Computed values

gaseous SnCl3(NEt2), name: trichloro(diethylamido)tin; G0W0@ωB97X-D3(BJ)//ωB97X-D3(BJ) (remark: not checked against measurements); vertical ionization energy from occupied level 20 (counted from the HOMO, degenerate levels as one) 25.5 eV; vertical ionization energy from occupied level 21 (counted from the HOMO, degenerate levels as one) 28.1 eV
gaseous ZnEtPh, name: ethyl(phenyl)zinc; G0W0@ωB97X-D3(BJ)//ωB97X-D3(BJ) (remark: not checked against measurements); vertical ionization energy from occupied level 20 (counted from the HOMO, degenerate levels as one) 26.0 eV
gaseous Te(NEtMe)2, name: bis(ethylmethylamido)tellurium; G0W0@ωB97X-D3(BJ)//ωB97X-D3(BJ) (remark: not checked against measurements); vertical ionization energy from occupied level 20 (counted from the HOMO, degenerate levels as one) 21.9 eV; vertical ionization energy from occupied level 21 (counted from the HOMO, degenerate levels as one) 23.8 eV; vertical ionization energy from occupied level 22 (counted from the HOMO, degenerate levels as one) 27.5 eV
gaseous AlCl2(hmds), name: (bis(trimethylsilyl)amido)dichloroaluminium; G0W0@ωB97X-D3(BJ)//ωB97X-D3(BJ) (remark: not checked against measurements); vertical ionization energy from occupied level 20 (counted from the HOMO, degenerate levels as one) 24.6 eV; vertical ionization energy from occupied level 21 (counted from the HOMO, degenerate levels as one) 24.8 eV; vertical ionization energy from occupied level 22 (counted from the HOMO, degenerate levels as one) 25.4 eV
gaseous InCl2(hmds), name: (bis(trimethylsilyl)amido)dichloroindium; G0W0@ωB97X-D3(BJ)//ωB97X-D3(BJ) (remark: not checked against measurements); vertical ionization energy from occupied level 20 (counted from the HOMO, degenerate levels as one) 24.6 eV; vertical ionization energy from occupied level 21 (counted from the HOMO, degenerate levels as one) 25.5 eV; vertical ionization energy from occupied level 22 (counted from the HOMO, degenerate levels as one) 25.8 eV; vertical ionization energy from occupied level 23 (counted from the HOMO, degenerate levels as one) 26.1 eV
gaseous GaCl3(thf), name: trichloro(tetrahydrofuran)gallium; G0W0@ωB97X-D3(BJ)//ωB97X-D3(BJ) (remark: not checked against measurements); vertical ionization energy from occupied level 20 (counted from the HOMO, degenerate levels as one) 25.1 eV; vertical ionization energy from occupied level 21 (counted from the HOMO, degenerate levels as one) 26.2 eV; vertical ionization energy from occupied level 22 (counted from the HOMO, degenerate levels as one) 27.1 eV; vertical ionization energy from occupied level 23 (counted from the HOMO, degenerate levels as one) 27.2 eV; vertical ionization energy from occupied level 24 (counted from the HOMO, degenerate levels as one) 33.6 eV
gaseous InMe2(NEt2), name: (diethylamido)dimethylindium; G0W0@ωB97X-D3(BJ)//ωB97X-D3(BJ) (remark: not checked against measurements); vertical ionization energy from occupied level 20 (counted from the HOMO, degenerate levels as one) 26.9 eV